We ran r²SCAN+SOC on Zr2C (space group #164) and found that its density of states within about 0.4 eV of the Fermi energy is 0.737 states/eV per atom. When Zr substituting for Fe in L12 Fe3Ge (8.33% Zr doping) is calculated with MS-PBEl, the density of states within about 0.4 eV of the Fermi energy is 0.560 states/eV per atom, the spin polarization near the Fermi level is -2.72 %, the total magnetic moment per cell is 24.76 μB and the largest single-site spin moment (m_max) is 2.475 μB. We ran SOGGA on Rh5Pt2 (space group #139) and found that its density of states within about 0.4 eV of the Fermi energy is 1.460 states/eV per atom. We ran PBEsol on a neutral Hf-on-Sn antisite defect (site 1 of 2) in a sheet of HfNbSn2S8 (simulation box of 36 atoms) and found that its density of states within about 0.4 eV of the Fermi energy is 0.260 states/eV per atom. We ran HSE06 on Sc2RhGa3 (space group #194) (remark: doubtful: the average over energy may be far from the value at the Fermi level itself, and can even change the other way) and found that its density of states within about 0.4 eV of the Fermi energy is 0.285 states/eV per atom. When a neutral missing Mg atom in MgSe2 (space group #166) (simulation box of 24 atoms) is calculated with PBEsol, the density of states within about 0.4 eV of the Fermi energy is 0.359 states/eV per atom. We ran PBEsol on Ta substituting for Nb (site 1 of 2) in Ti3Nb2W2N7 (space group P3m1) (25% Ta) and found that its density of states within about 0.4 eV of the Fermi energy is 0.371 states/eV per atom. We ran HSE06 on a neutral Ag-on-Al antisite defect (site 1 of 2) in TiAgAl2 (space group #119) (simulation box of 36 atoms) and found that its density of states within about 0.4 eV of the Fermi energy is 0.600 states/eV per atom. When TiAl2Cu2 (space group #166) is calculated with LDA (VWN), the density of states within about 0.4 eV of the Fermi energy is 0.674 states/eV per atom. When As substituting for Nb in A15 Nb3Ge (sublattice concentration 1/24) is calculated with PBEsol, the density of states within about 0.4 eV of the Fermi energy is 0.863 states/eV per atom. When a neutral Pd-on-In antisite defect (8-fold site) in MgPd4In3 (space group #139) (simulation box of 32 atoms) is calculated with PBEsol, the density of states within about 0.4 eV of the Fermi energy is 0.373 states/eV per atom. When Zn substituting for Au in BaAuGe (space group #194) (sublattice concentration 1/8) is calculated with r²SCAN+SOC, the density of states within about 0.4 eV of the Fermi energy is 0.670 states/eV per atom. When a neutral S-on-Se antisite defect in MoVS3Se (space group #25) (simulation box of 24 atoms) is calculated with r²SCAN+D3(BJ), the density of states within about 0.4 eV of the Fermi energy is 0.491 states/eV per atom. We ran PBEsol on TiPdTe4 (space group #164) and found that its density of states within about 0.4 eV of the Fermi energy is 0.616 states/eV per atom. We ran SG4 on Ag substituting for Zn (6-fold site) in Hf3Zn3N (space group Fd-3m) (1 in 12) and found that its density of states within about 0.4 eV of the Fermi energy is 0.591 states/eV per atom. We ran PBEsol on SrAg4Zn (space group #187) and found that its density of states within about 0.4 eV of the Fermi energy is 0.387 states/eV per atom, its modulus of rigidity (Hill average) is 27.53 GPa, its isotropic Young's modulus in the Voigt–Reuss–Hill (VRH) scheme is 73.63 GPa, its C11 is 107.7 GPa, its C12 is 47.67 GPa and its C13 is 61.83 GPa. We ran r2SCAN on a neutral Rh vacancy in Rh2InP (space group Pmmn) (32-atom cell) and found that its density of states within about 0.4 eV of the Fermi energy is 0.337 states/eV per atom. When Co substituting for Rh in RhPtGe (space group #216) (sublattice concentration 1/8) is calculated with PBEsol, the density of states within about 0.4 eV of the Fermi energy is 0.401 states/eV per atom. When Re substituting for Pd in L12 FePd3 (space group Pm-3m) (1 in 24) is calculated with optB86b-vdW (remark: doubtful), the density of states within about 0.4 eV of the Fermi energy is 1.072 states/eV per atom, the spin polarization near the Fermi level is -46.28 %, the total magnetic moment per cell is 30.13 μB and the largest single-site spin moment (m_max) is 3.175 μB. We ran r2SCAN on Y substituting for Yb in YbPdCu4 (space group F-43m) (1 in 4) (remark: doubtful: the average over energy may be far from the value at the Fermi level itself, and can even change the other way) and found that its density of states within about 0.4 eV of the Fermi energy is 1.759 states/eV per atom. When β-BiFeO3 (space group Pnma) is calculated with PBEsol (remark: not the ground state), the density of states within about 0.4 eV of the Fermi energy is 0.624 states/eV per atom, the spin polarization near the Fermi level is -56.03 % and the largest single-site spin moment (m_max) is 2.850 μB. When BiFeO3 (perovskite, R3c) is measured, the ordered moment is 3.7 μB (for Fe, neutron diffraction). When P substituting for Te (site 1 of 4) in WTiMo2Te8 (space group #187) (sublattice concentration 1/24) is calculated with BEEF-vdW, the density of states within about 0.4 eV of the Fermi energy is 0.369 states/eV per atom. When In substituting for Ti in D022 TiAl3 (sublattice concentration 1/16) is calculated with optB88-vdW, the density of states within about 0.4 eV of the Fermi energy is 0.458 states/eV per atom. When ScRu3Sn2 (space group #164) is calculated with HSE06, the density of states within about 0.4 eV of the Fermi energy is 0.238 states/eV per atom.